Simulation summary

formula & symmetry & case & method & remark & ²⁹Si isotropic hyperfine coupling constant [MHz] & ²⁹Si anisotropic hyperfine parameter b (with A∥ = a + 2b) [MHz] \\
\hline
diamond cubic Si & Fd-3m & W on Si's site, charge -1, spin 1/2, about D2d symmetry, nucleus: Si with 4 Si at 2.35 to 2.36 Å, 7.71 Å from the atom with the most spin, mean of 4 alike & HSE06 & the isotropic part lacks core polarization & -2.44 & -0.15 \\
zinc-blende Si0.5Ge0.5 & No. 216 & Ag substitutional on Si, an ordered alloy, charge +1, spin 1, about Cs symmetry, nucleus: Si with 4 Ge at 2.37 to 2.40 Å, 4.72 Å from the atom with the most spin, mean of 2 alike & HSE06 & the isotropic part lacks core polarization & -1.65 & -2.11 \\